Simulation summary

vdW-DF3-opt1 run on Ga4PN2Sb (space group Pm, No. 6) finished: mean atomic volume = 17 Å³/atom
r²SCAN run on ScHfSb (space group P4/nmm, No. 129) finished: enthalpy of formation = -0.8 eV per atom
GGA-PBEsol run on KHg2AlS4 (space group I222, No. 23), pressure: 0.5 GPa finished: mean atomic volume = 25 Å³/atom
PET-OMat-S (machine-learned potential) run on Zn8SeTe7 (space group P-4m2, No. 115) finished: bulk modulus K = 44 GPa
GGA-PBEsol run on Ti3Zn2Ge (space group P4/mmm, No. 123) finished: density of states within about 0.2 eV of the Fermi energy = 0.921 states/eV per atom, spin polarisation of the electronic states near the Fermi level = -2.15 %, Hill-averaged shear modulus GH = 47.39 GPa, Hill-averaged Young's modulus = 126.2 GPa, elastic stiffness c11 = 177.7 GPa, elastic stiffness c12 = 99.81 GPa
HSE06 run on CoP2O6 (cobalt(II) metaphosphate) (space group P-31m, No. 162) (remark: not the ground state; without LO-TO splitting) finished: highest-frequency Γ mode without LO–TO splitting = 905 cm^-1
r²SCAN run on Ga4P3Sb (space group I-42m, No. 121) finished: enthalpy of formation = -0.4 eV per atom
r²SCAN run on SnGeSTe (space group R3m, No. 160), biaxially strained by +1.6% in the (0001) plane finished: strain energy = 3.382 meV per atom, average of the two in-plane principal stresses (tension taken as positive) = 1.261 GPa
rMS-RPBEl run on Ta2SbAsO10 (space group P-4, No. 81) finished: effective mass of electrons = 0.52 mₑ
optPBE-vdW run on PdAuAgIn (space group I-4m2, No. 119) finished: mean atomic volume = 18 Å³/atom
SevenNet-0 (machine-learned potential) run on LaCoSi (space group P4/nmm, No. 129), cell parameters taken from YCoSi (remark: without LO-TO splitting) finished: highest-frequency Γ mode without LO–TO splitting = 370 cm^-1
WC run on SrPtGe3 (space group I4mm), +1.2% uniaxial strain along [001] finished: mean atomic volume = 20 Å³/atom